Simulation summary

| Formula | Case | Functional | Remark | Result |
|---|---|---|---|---|
| amorphous HfSiO4 | reaction Si-O + H2O → Si-OH + H-O of one molecule with one Si-O bond, at one 1.62 Å bond picked as typical, with the attacked Si bonded to 4 O, and the leaving O to 2 Si at an angle of 133° to the bond | rev-vdW-DF2 on r2SCAN+rVV10 geometries | the same calculation in r2SCAN+rVV10 missed its lab check on reaction energies; a learned potential made the glass; other bonds change too; the search is unsure in glasses with a metal | ΔE_rxn (vs. free molecule + empty glass, negative = favourable) 0.40 eV |
| amorphous Si4O5N2 | reaction Si-O + HF → Si-F + H-O of one molecule with one Si-O bond, lowest found in a search over such bonds | r2SCAN+rVV10 | this method missed its lab check on reaction energies; a learned potential made the glass; the attacked bond doesn't fully break | ΔE_rxn (vs. free molecule + empty glass, negative = favourable) -1.60 eV |
| the reaction Al(CH3)BrCl* → Al(CH3)Cl* + Br* on Al-terminated Al3Ti(110) | - | r2SCAN+rVV10//rev-vdW-DF2 | this method puts whole depositions too far uphill | reaction energy for separately adsorbed reactants and products 0.15 eV |
| amorphous Si3N4, surface groups: 4.3 NH2/nm² + 4.3 NH/nm² | reaction [C6H5S]* + HfCl4 → Cl* + [C6H5S]HfCl3 at a full inhibitor layer of benzenethiol (bound by PhSH + NH2* → C6H5S* + NH3; 3.4 per nm²), less one molecule per cell,, supercell area of 1.16 nm² | rev-vdW-DF2//r2SCAN+rVV10 | not checked against measurements; its edge-sharing tetrahedra may be unusually reactive; one patch of a glass that a learned potential made; the slab has a lower form | reaction energy from the separated reactants to the adsorbed products -0.68 eV; overall reaction energy, separated reactants to separated products 0.60 eV |
| surface reaction NH3(ads) + Br(ads) → NH2(ads) + HBr(ads) on Mo(111) | - | rev-vdW-DF2 | not checked against measurements | reaction energy for separately adsorbed reactants and products 1.81 eV |
| reaction Al(N(CH3)2)2* → Al(N(CH3)2)* + N(CH3)2* on Al-terminated γ-TiAl(110) | - | r2SCAN+rVV10//rev-vdW-DF2 | this method puts whole depositions too far uphill; the slab's lower magnetic state isn't used | reaction energy for separately adsorbed reactants and products 0.71 eV |
| elementary step CH3F* + * → CH3* + F* on NbSi2(10-12) with Si termination | - | optB88-vdW//rev-vdW-DF2 | not checked against measurements | reaction energy for separately adsorbed reactants and products -2.22 eV |
| CH2NH* → CH2* + NH* reaction on silicon-terminated MnP-type RhSi(011) (axes b < a < c) | - | optB88-vdW//rev-vdW-DF2 | not checked against measurements | reaction energy for separately adsorbed reactants and products 0.62 eV |
| a-Ta2O5 (4.7 OH/nm²) | reaction Ru(tmm)(CO)3 → Ru(tmm)(CO)2* + CO (Ru(tmm)(CO)3 = tricarbonyl(trimethylenemethane)ruthenium) at a full inhibitor layer of acetic acid (bound by AcOH + OH* → C2H3O2* + H2O; 3.9 per nm²), supercell area of 1.27 nm² | ωB97M-V//r2SCAN+rVV10 | not checked against measurements; one patch of a glass that a learned potential made; the reference layer relaxed to a lower form; the separated products may be too high; the slab has a lower form | overall reaction energy, separated reactants to separated products 0.22 eV |
| transfer of one H atom from adsorbed cyclo[CH2CH2CH2CHCH] to the surface, giving cyclo[CH2CH2CHCHCH]*, on the aluminum-terminated (110) facet of Al3Ta | - | r2SCAN+rVV10//rev-vdW-DF2 | not checked against measurements | reaction energy for separately adsorbed reactants and products 0.17 eV |
| bare Cu(111) | reaction [C2H5S]* + HfCp(NMe2)3 → NMe2* + [C2H5S]Hf(C5H5)(NMe2)2 (HfCp(NMe2)3 = (cyclopentadienyl)tris(dimethylamido)hafnium) at a full inhibitor layer of ethanethiol (bound by EtSH → C2H5S* + ½ H2; 6.1 per nm²), 1.48 nm² cell | rev-vdW-DF2//r2SCAN+rVV10 | not checked against measurements; a surface atom is drawn up, over an unknown barrier; the separated products may be too high | overall reaction energy, separated reactants to separated products 1.94 eV |
| Ru(CH2CHCHCH2)(ad) + O(ad) → Ru(ad) + CH2CHCHCH2O(ad) on Ru(0001) | - | optB88-vdW//rev-vdW-DF2 | this method puts whole depositions too far uphill | reaction energy for separately adsorbed reactants and products 0.74 eV |
| silicon-rich hydrogenated amorphous silicon nitride (SiN:H) with 13% H (modelled as Si52N56H16) | reaction Si-H + H2O → Si-OH + H2 of one molecule with one Si-H bond, mean over 3 typical bonds | rev-vdW-DF2 on r2SCAN+rVV10 geometries | the same calculation in r2SCAN+rVV10 missed its lab check on reaction energies; the glass is a bond-switching model | ΔE_rxn (vs. free molecule + empty glass, by-product removed to the gas phase, negative = favourable) -0.97 eV |
| H-covered Si(001)-2×1, with one Sb atom just under the site | reaction H* + H* → H2(g) (recombinative desorption) at neighbouring atoms of two dimers in one row (Si-H and Si-H), 2.36 nm² cell | HSE06-D3(BJ)//r2SCAN+rVV10 | not checked against measurements; its electronic state is in doubt | reaction energy including product desorption 1.13 eV; ΔE_r to the adsorbed product state, prior to desorption 1.07 eV; product desorption energy 0.07 eV |
| otherwise H-covered Si(001)-2×1 | reaction Cl* + H* → HCl(g) (recombinative desorption; both atoms leave one Si atom) with both atoms from the first of two neighbouring top atoms that aren't dimerised (SiH-Cl and SiH-H), 2.36 nm² cell | RPBE//r2SCAN+rVV10 | not checked against measurements | reaction energy including product desorption 1.85 eV; ΔE_r to the adsorbed product state, prior to desorption 1.82 eV; product desorption energy 0.03 eV |
| Al(N(CH3)3)* → Al* + N(CH3)3* on the Co(0001) surface | - | rev-vdW-DF2 | this method puts whole depositions too far uphill | reaction energy for separately adsorbed reactants and products 0.38 eV |
| CoSi2(111) (bare, Si-Co-Si termination) | reaction Hf(NMe2)4 → C8H23HfN4* + H* (by C-H scission; Hf(NMe2)4 = tetrakis(dimethylamido)hafnium), supercell area of 1.10 nm² | rev-vdW-DF2//r2SCAN+rVV10 | not checked against measurements | reaction energy from the separated reactants to the adsorbed products -2.23 eV |
| a-Al2O3 (7.2 OH/nm²) | reaction [C4H9O3P]H* + HfCl4 → [C4H9O3P]HfCl3* + HCl at a full inhibitor layer of butylphosphonic acid (bound by BuPO3H2 + OH* → PC4H10O3* + H2O; 5.4 per nm²), less one molecule per cell,, supercell area of 1.11 nm² | optB88-vdW//r2SCAN+rVV10 | not checked against measurements; a chelated product may be lower; one patch of a glass that a learned potential made; the reference layer relaxed to a lower form; the slab has a lower form | reaction energy from the separated reactants to the adsorbed products -0.44 eV; overall reaction energy, separated reactants to separated products -0.32 eV |
| reaction TiCl4* + SiH3* → TiCl3* + SiH3Cl* on the Si-terminated C54-TiSi2(111) surface | - | r2SCAN+rVV10//rev-vdW-DF2 | this method puts whole depositions too far uphill; a pose with a barely broken bond is lower | reaction energy for separately adsorbed reactants and products 0.33 eV |
| borophosphosilicate glass (BPSG) with 3 B and 2 P atoms per 14 Si atoms (Si28B6P4O75 cell) | reaction Si-O + H2 → Si-H + H-O of one molecule with one Si-O bond, for one 1.61 Å Si–O bond chosen for its low-energy transition state, attacked Si coordinated by 4 O, leaving O by 2 Si, Si–O–Si angle 149° | rev-vdW-DF2 on r2SCAN+rVV10 geometries | the same calculation in r2SCAN+rVV10 missed its lab check on reaction energies; the glass is a bond-switching model | ΔE_rxn (vs. free molecule + empty glass, negative = favourable) 0.92 eV |
| reaction ScBr* + H* → Sc* + HBr* on Al/Sc-terminated Al3Sc(111) | - | RPBE//rev-vdW-DF2 | this method puts whole depositions too far uphill | reaction energy for separately adsorbed reactants and products 2.71 eV |
| phosphosilicate glass with one P to eight Si (modelled as Si32P4O74) | reaction P-O + NH3 → P-NH2 + H-O of one molecule with one P-O bond, mean over 3 typical bonds | rev-vdW-DF2 on r2SCAN+rVV10 geometries | the same calculation in r2SCAN+rVV10 missed its lab check on reaction energies; the glass is a bond-switching model | ΔE_rxn (vs. free molecule + empty glass, negative = favourable) 0.34 eV |
| the reaction CH3CHCH2* → CH3CHCH* + H* on Mo/N-terminated β-Mo2N(001) | - | rev-vdW-DF2 | not checked against measurements | reaction energy for separately adsorbed reactants and products -0.11 eV |
| hydroxylated monoclinic-phase HfO2 (-111), OH site density 2.3 per nm² terminal plus 2.3 per nm² bridging | reaction O-H* + TaCl5 → O-TaCl4* + HCl (first ligand exchange), surface supercell of 1.31 nm² | rev-vdW-DF2//r2SCAN+rVV10 | not checked against measurements | reaction energy at the most stable site found, from separated reactants to separated products -1.72 eV |
| a-SiO2 (4.1 OH/nm²) | reaction O-H* + BuCHCH2 → O-(BuCHCH2·H)* (BuCHCH2 = 1-hexene), supercell area of 1.45 nm² | rev-vdW-DF2//r2SCAN+rVV10 | not checked against measurements; one patch of a glass that a learned potential made; the slab has a lower form | reaction energy from the separated reactants to the adsorbed products, with the surface annealed -1.09 eV |
| surface reaction Al(CH3)F_ads → Al(CH3)_ads + F_ads on single-crystal Rh(211) | - | r2SCAN+rVV10//rev-vdW-DF2 | this method puts whole depositions too far uphill; the slab's lower magnetic state isn't used | reaction energy for separately adsorbed reactants and products 0.33 eV |
| splitting of chemisorbed or physisorbed COOH into CO* + OH* on aluminum-terminated θ-CuAl2(001) | - | optB88-vdW//rev-vdW-DF2 | not checked against measurements | reaction energy for separately adsorbed reactants and products -0.79 eV |
| breakdown of Ti(NH2)(HI)I already adsorbed on N/Ti-terminated TiN(100) into Ti(NH2)I* and HI* | - | RPBE//rev-vdW-DF2 | this method puts whole depositions too far uphill | reaction energy for separately adsorbed reactants and products 0.20 eV |
| *Hf(NH2)Cl2 → *Hf(NH2)Cl + *Cl on the Hf/N-terminated HfN(100) facet | - | optB88-vdW//rev-vdW-DF2 | this method puts whole depositions too far uphill; the program warned about an electronic state | reaction energy for separately adsorbed reactants and products -0.10 eV |
| loss of one H atom from adsorbed SiHI3 to the surface, forming SiI3* and H*, on Si-terminated MoSi2(112) in the tetragonal phase | - | RPBE//rev-vdW-DF2 | not checked against measurements; a pose with a barely broken bond is lower | reaction energy for separately adsorbed reactants and products -1.38 eV |
| amorphous Si-O-C network in which 9% of the atoms are C and none are H (model stoichiometry Si42C10O64) | reaction Si-O + HF → Si-F + H-O of one molecule with one Si-O bond, one bond selected for low E_TS, r = 1.7 Å, θ(Si–O–Si) = 125°, nearest neighbors of attacked Si: 3 O and 1 C, of leaving O: 2 Si | r2SCAN+rVV10 | this method missed its lab check on reaction energies; the glass is a bond-switching model | ΔE_rxn (vs. free molecule + empty glass, negative = favourable) -1.87 eV |
| Si0.5Ge0.5(100)-(2×1):Cl (one Cl per dimer atom) | etch step (*Ge)(*Si)(*SiCl)GeCl + HCl(g) → (*Ge)(*SiCl)GeCl2 + *SiH (HCl breaking the Ge-Si back bond), at the Ge that starts bonded to Cl at 2.16, Si at 2.41, Si at 2.47 and Ge at 2.44 Å, whose 2.41 Å bond breaks, 1.22 nm² cell | HSE06-D3(BJ)//r2SCAN+rVV10 | not checked against measurements; one random arrangement of the alloy; other bonds change too; the product probably lies well above its usual form | product energy relative to the separated reactants 0.90 eV |